First-principles data

PBEsol on r2SCAN geometries gives substitutional Rh on the W site in amorphous W$_{36}$Si$_{14}$N$_{50}$ (unweighted average over sites) (remark: not checked against measurements; a learned potential made the glass; other atoms move most in some hops; the glass settled further at some sites; sites were chosen for an easy hop of the host's atom) a vacancy-mediated migration barrier into an adjacent W vacancy of 1.18 eV.

r²SCAN gives substitutional Mo on the W site in amorphous W$_{4}$N (unweighted average over sites) (remark: not checked against measurements; a learned potential made the glass; sites were chosen for an easy hop of the host's atom) a vacancy-mediated migration barrier into an adjacent W vacancy of 0.64 eV.

PBEsol on r2SCAN geometries predicts that substitutional Cu on the W site in amorphous W$_{39}$Si$_{23}$N$_{38}$ (unweighted average over sites) (remark: not checked against measurements; a learned potential made the glass; sites were chosen for an easy hop of the host's atom) has a vacancy-mediated migration barrier into an adjacent W vacancy of 0.91 eV.

PBEsol on r2SCAN geometries predicts that substitutional Sn on the W site in amorphous W$_{4}$N (unweighted average over sites) (remark: not checked against measurements; a learned potential made the glass; only 1 site gave a value; sites were chosen for an easy hop of the host's atom) has a vacancy-mediated migration barrier into an adjacent W vacancy of 0.43 eV and a vacancy-hop activation energy relative to W self-diffusion (migration barrier difference minus binding energy) of -1.60 eV.

PBEsol on r2SCAN geometries predicts that substitutional Ga on the W site in amorphous W$_{2}$N (unweighted average over sites) (remark: not checked against measurements; a learned potential made the glass; some hops end in hardly any well; only 1 site gave a value; sites were chosen for an easy hop of the host's atom) has a vacancy-mediated migration barrier into an adjacent W vacancy of 2.03 eV and a vacancy-hop activation energy relative to W self-diffusion (migration barrier difference minus binding energy) of -1.05 eV.

r²SCAN gives substitutional Ta on the W site in amorphous W$_{4}$N (unweighted average over sites) (remark: not checked against measurements; a learned potential made the glass; sites were chosen for an easy hop of the host's atom) a vacancy-mediated migration barrier into an adjacent W vacancy of 0.64 eV.

r²SCAN gives substitutional Ir on the W site in amorphous W$_{50}$Si$_{20}$N$_{30}$ (unweighted average over sites) (remark: not checked against measurements; a learned potential made the glass; the glass settled further at some sites; other atoms move most in some hops; sites were chosen for an easy hop of the host's atom) a vacancy-mediated migration barrier into an adjacent W vacancy of 0.87 eV and a vacancy-hop activation energy relative to W self-diffusion (migration barrier difference minus binding energy) of -0.94 eV.

PBEsol on r2SCAN geometries predicts that Rh on W's site in amorphous W50Si20N30 (mean over sites) (remark: not checked against measurements; a learned potential made the glass; other atoms move most in some hops; some hops don't start from their lowest state; sites were chosen for an easy hop of the host's atom) has a vacancy-mediated migration barrier into an adjacent W vacancy of 0.60 eV.

r²SCAN gives Cu on W's site in amorphous WSi2 (mean over sites) (remark: not checked against measurements; a learned potential made the glass; sites were chosen for an easy hop of the host's atom) a vacancy-mediated migration barrier into an adjacent W vacancy of 0.73 eV.

RPBE on r2SCAN geometries predicts that substitutional Cu on the W site in amorphous W$_{2}$C (unweighted average over sites) (remark: not checked against measurements; a learned potential made the glass; some hops end in hardly any well; sites were chosen for an easy hop of the host's atom) has a vacancy-mediated migration barrier into an adjacent W vacancy of 0.24 eV.

PBEsol on r2SCAN geometries gives substitutional Cu on the W site in amorphous W$_{2}$N (unweighted average over sites) (remark: not checked against measurements; a learned potential made the glass; only 2 sites gave a value; sites were chosen for an easy hop of the host's atom) a vacancy-mediated migration barrier into an adjacent W vacancy of 0.34 eV and a vacancy-hop activation energy relative to W self-diffusion (migration barrier difference minus binding energy) of -0.76 eV.

RPBE on r2SCAN geometries gives substitutional Rh on the W site in amorphous Ru$_{46}$W$_{28}$N$_{26}$ (unweighted average over sites) (remark: not checked against measurements; a learned potential made the glass; only 2 sites gave a value; sites were chosen for an easy hop of the host's atom) a vacancy-mediated migration barrier into an adjacent W vacancy of 0.89 eV.

PBEsol on r2SCAN geometries predicts that substitutional Ir on the W site in amorphous W$_{36}$Si$_{14}$N$_{50}$ (unweighted average over sites) (remark: not checked against measurements; a learned potential made the glass; some hops don't start from their lowest state; some hops end in hardly any well; the glass settled further at some sites; sites were chosen for an easy hop of the host's atom) has a vacancy-mediated migration barrier into an adjacent W vacancy of 1.30 eV.

RPBE on r2SCAN geometries predicts that substitutional Si on the W site in amorphous W$_{36}$Si$_{14}$N$_{50}$ (unweighted average over sites) (remark: not checked against measurements; a learned potential made the glass; some hops end in hardly any well; the glass settled further at some sites; sites were chosen for an easy hop of the host's atom) has a vacancy-mediated migration barrier into an adjacent W vacancy of 0.94 eV.

r²SCAN predicts that substitutional Ge on the W site in amorphous W$_{2}$N (unweighted average over sites) (remark: not checked against measurements; a learned potential made the glass; some hops end in hardly any well; only 1 site gave a value; sites were chosen for an easy hop of the host's atom) has a vacancy-mediated migration barrier into an adjacent W vacancy of 2.49 eV and a vacancy-hop activation energy relative to W self-diffusion (migration barrier difference minus binding energy) of -0.67 eV.

RPBE on r2SCAN geometries gives substitutional Al on the W site in amorphous WN (unweighted average over sites) (remark: not checked against measurements; a learned potential made the glass; only 2 sites gave a value; sites were chosen for an easy hop of the host's atom) a vacancy-mediated migration barrier into an adjacent W vacancy of 0.38 eV.

PBEsol on r2SCAN geometries gives substitutional Rh on the W site in amorphous W$_{4}$N (unweighted average over sites) (remark: not checked against measurements; a learned potential made the glass; other atoms move most in some hops; sites were chosen for an easy hop of the host's atom) a vacancy-mediated migration barrier into an adjacent W vacancy of 0.56 eV.

RPBE on r2SCAN geometries predicts that substitutional Y on the W site in amorphous WN (unweighted average over sites) (remark: not checked against measurements; a learned potential made the glass; only 2 sites gave a value; sites were chosen for an easy hop of the host's atom) has a vacancy-mediated migration barrier into an adjacent W vacancy of 0.35 eV and a vacancy-hop activation energy relative to W self-diffusion (migration barrier difference minus binding energy) of -1.08 eV.

r²SCAN gives substitutional P on the W site in amorphous W$_{2}$N (unweighted average over sites) (remark: not checked against measurements; a learned potential made the glass; some hops end in hardly any well; only 2 sites gave a value; sites were chosen for an easy hop of the host's atom) a vacancy-mediated migration barrier into an adjacent W vacancy of 1.53 eV.

PBEsol on r2SCAN geometries gives substitutional Cu on the W site in amorphous W$_{36}$Si$_{14}$N$_{50}$ (unweighted average over sites) (remark: not checked against measurements; a learned potential made the glass; the glass settled further at some sites; only 2 sites gave a value; sites were chosen for an easy hop of the host's atom) a vacancy-mediated migration barrier into an adjacent W vacancy of 0.29 eV.

PBEsol on r2SCAN geometries gives Si on W's site in amorphous WN (mean over sites) (remark: not checked against measurements; a learned potential made the glass; some hops don't start from their lowest state; sites were chosen for an easy hop of the host's atom) a vacancy-mediated migration barrier into an adjacent W vacancy of 0.42 eV.

RPBE on r2SCAN geometries gives substitutional Na on the W site in amorphous WN (unweighted average over sites) (remark: not checked against measurements; a learned potential made the glass; only 1 site gave a value; sites were chosen for an easy hop of the host's atom) a vacancy-mediated migration barrier into an adjacent W vacancy of 0.18 eV and a vacancy-hop activation energy relative to W self-diffusion (migration barrier difference minus binding energy) of -1.18 eV.

r²SCAN predicts that substitutional Na on the W site in amorphous W$_{2}$C (unweighted average over sites) (remark: not checked against measurements; a learned potential made the glass; some hops end in hardly any well; only 2 sites gave a value; sites were chosen for an easy hop of the host's atom) has a vacancy-mediated migration barrier into an adjacent W vacancy of 0.19 eV and a vacancy-hop activation energy relative to W self-diffusion (migration barrier difference minus binding energy) of -0.49 eV.